First-principles data

Task: estimate the r²SCAN with HSE06 band edges result for the CdS (000$\bar{1}$)–VB$_2$ interface (remark: this method failed its lab check).
Answer: E$_c$ − E$_F$ at the interface -0.11 eV and E$_F$ − E$_v$ at the interface 2.28 eV

Q: What does r²SCAN+rVV10 with HSE06 band edges give for 1L MoSSe (Se side down) on a CoSi$_2$ (111) electrode (remark: this method failed a lab check: a barrier's change between two contacts, against spectra)?
A: The E$_c$ − E$_F$ at the interface is 1.366 eV and the E$_F$ − E$_v$ at the interface is 0.581 eV.

Q: What does r²SCAN with hybrid band edges give for Pr$_{0.8}$Be$_{0.2}$O$_{0.85}$N$_{0.37}$ on GaN (remark: a learned potential made the glass; this method failed a lab check: barrier for electrons; 4f levels left out)?
A: The conduction band offset (CBO, Pr$_{0.8}$Be$_{0.2}$O$_{0.85}$N$_{0.37}$ relative to GaN) is 0.667 eV.

Q: What does r²SCAN with hybrid band edges give for Ga$_2$O$_3$ on 1L MoSe$_2$ (remark: a learned potential made the glass; this method failed its lab check)?
A: The conduction band offset (CBO, Ga$_2$O$_3$ relative to MoSe$_2$) is -0.38 eV and the valence band offset (VBO, hole barrier) is 3.267 eV.

Task: estimate the r²SCAN+rVV10 with HSE06 band edges result for Al(111) on Mg-ended KMgF3(001) (cubic perovskite structure).
Answer: E$_c$ − E$_F$ at the interface 3.64 eV

Q: What does r²SCAN+rVV10 with HSE06 band edges give for monoclinic TaAs$_2$ (10$\bar{1}$) on tetragonal HfSiO$_4$ (101) (remark: this method failed a lab check: a barrier's change between two metals on one substrate)?
A: The E$_c$ − E$_F$ at the interface is 4.62 eV and the E$_F$ − E$_v$ at the interface is 2.67 eV.

Task: estimate the r²SCAN+rVV10 with HSE06 band edges result for cubic CuAu$_3$ (110) on cubic GaN (110) (remark: this method failed a lab check: a barrier's change between two metals on one substrate).
Answer: E$_c$ − E$_F$ at the interface 1.32 eV and E$_F$ − E$_v$ at the interface 1.69 eV

Task: estimate the r²SCAN+rVV10 with HSE06 band edges result for monolayer MoS2 on Al(110) (remark: this method failed a lab check: a barrier's change between two contacts, against spectra).
Answer: E$_c$ − E$_F$ at the interface 0.322 eV and E$_F$ − E$_v$ at the interface 1.756 eV